DFT results

r2SCAN gives an In atom (bonded to 6 O; 3.53 Å from the defect) (the higher in coupling of 2 such) at interstitial H (charge -1; as H on metal; nearest metals Ga at 1.6 Å, In at 1.8 Å, Ga at 3.3 Å, In at 3.3 Å and In at 3.5 Å) in amorphous indium-gallium oxide (1:1 In:Ga) (remark: such values missed their lab check, which had only other elements; a learned potential made the glass; usually not the lowest form at this charge; includes a lasting rearrangement of the glass) an indium-115 quadrupolar coupling C_Q of 77 MHz and an electric field gradient asymmetry parameter of 0.61.
RPBE on rescaled r²SCAN geometries predicts that a freestanding 0.59-nm-thick (001)-oriented thin film of NbAs [I4_1md, #109] (4 atomic planes, different top and bottom terminations (top: Nb), ordered array of 8.3 F adatoms per nm² on the upper surface, at 300 K, current flow in the poorer-conducting in-plane ⟨100⟩ direction) (remark: not checked against measurements; functionals differ widely on its moments) has a conductance per unit width in the ballistic limit of 1.82 G₀/nm, an area-normalized ballistic conductance of 0.238 ×10¹⁵ S/m², a bulk-normalized ballistic conductance per area of 4.45, a conductivity relative to bulk at the same constant relaxation time of 1.97 and a ballistic conductance normalised by that of the bare film for the same transport direction of 0.511.
HSE06 on r²SCAN+rVV10 geometries predicts that antipolar orthorhombic (Pbca) HfO2 with Zr on 75% of the cation sites, with the dopants filling adjacent cation planes in turn, normal to the polar phase's a axis (stress-free, Zr24Hf8O64 cell) has a calculated bandgap (counting any defect levels) of 5.55 eV.
r2SCAN gives O-site F adjacent to a Si-site vacancy (F_O–V_Si) in low quartz (SiO2) (charge +1, C1 symmetry, local vibrational mode: the 2nd highest of 2 found about its light atoms, mainly a stretch of Si-F, in a phonon gap) (remark: its lab check passed, but had no case like this; further local modes may be missing) a change in harmonic wavenumber when one silicon-28 atom 1.57 Å from the defect's fluorine is replaced by silicon-30 of -13.7 cm^-1.
DD-r²SCAN gives O-site N adjacent to O-site N (N_O–N_O) in cubic In2O3 (most stable geometry for each charge state) (remark: the supercell may bias an open shell's anisotropy; not checked against measurements) a biaxial strain coefficient of the defect formation energy ((001) plane, tensile positive), lowest value over all orientations, charge state +3, Fermi energy at the valence-band edge of -191 meV/%, an upper bound over defect orientations of the formation energy change per unit tensile biaxial strain in the (001) plane, charge +3, Fermi level at VBM of -102 meV/%, a dE_f/dε for uniaxial stress ∥ [110] (ε > 0 in tension, q = +3, EF = E_VBM, min. over orientations) of -71 meV/% and an upper limit over orientations of the formation energy vs. tensile strain slope, uniaxial stress along [110], charge +3, Fermi energy at the valence band edge of 1 meV/%.
TASK on r²SCAN+rVV10 geometries gives a tetragonal PbTiO3(001) thin film (space group P4mm) with platinum (001) top and bottom electrodes shorted together (17 cation planes thick, ending in PbO, fcc Pt strained to fit the film, abrupt single-domain model, with Sr in place of all the outermost cations at its top interface, polarized away from the top interface) (remark: not checked against measurements) a top-contact Schottky barrier for electrons minus that of the stoichiometric contact of 0.34 eV.
r2SCAN predicts that a freestanding 1.84-nm-thick (111)-oriented thin film of CoSi2 [Fm-3m, #225] (atomic layers: 18, termination: Si on Co (both surfaces), as-cut outer layer spacing: 0.77 Å, adsorbate: F (ordered, top surface, 8.2 atoms/nm²), temperature: 300 K, current direction: [10-1], projection: atomic spheres) (remark: partly reconstructed from the ideal cut) has a G_layer/G_total (ballistic, layer 18 from the top, Si) of 3.4 %.
LAK predicts that a TiN(001)/amorphous ZrO2/TiN(001) structure with its oxygen content raised by 5.2 atoms per nm² (at interface 2) (remark: one small model of the interface; the same calculation in HSE06 failed its lab check) has an electron injection barrier from the gate Fermi level into the oxide conduction band of 1.61 eV.
r²SCAN+rVV10//rev-vdW-DF2 gives an adlayer of TaCp on N-terminated ε-TaN(10-11) (surface cell area 1.12 nm²) (remark: not checked against measurements; a forced packing, past saturation) a ΔEf per adsorbate at 5.4 nm^-2 vs. Ta(s), CH4(g), H2(g), mean of 5.79 eV.
PBEsol gives a TiO2/HfO2 superlattice (rutile phase, (101) stacking) (2/1 cation-layer period, stress-free, P21/c symmetry, axes of the parent rutile cell) (remark: the same calculation in PBEsol on the r2SCAN+rVV10 structure missed its lab check; the rutile cell can't hold a distortion that may lower it) an a-axis high-frequency permittivity ε∞ of 6.14, a high-frequency dielectric constant along b of 6.30 and a c-axis electronic dielectric constant of 7.15.
HSE06 on r²SCAN+rVV10 geometries predicts that antipolar orthorhombic (Pbca) HfO2 with Sr on 3.12% of the cation sites and compensating vacancies on 1.56% of the O sites (clamped to the polar phase's (001) plane at -1% biaxial strain, in its own lowest orientation, one quasi-random Hf31SrO63 cell) (remark: not checked against measurements) has a calculated bandgap (counting any defect levels) of 5.76 eV.
RPA@PBEsol//r²SCAN+rVV10 gives AlMe2Cl adsorbed on amorphous HfO2 with 6.7 OH per nm² (coverage 0.84 per nm², intact) (remark: not checked against measurements; one small patch, and a learned potential made the glass; counts from the monomer, though the vapour can be largely dimers) an Ead (negative values indicate attraction to the surface) of -1.92 eV.